{"formula": "Na₂CdCl₄", "sg": "Cmmm", "xc": "WC", "enthalpy of formation [eV atom⁻¹]": -1.56}
{"formula": "K₂SrNi₂S₄", "sg": "C2/m", "xc": "MACE-MPA-0 (machine-learned potential)", "average volume per atom [Å^3/atom]": 25.1}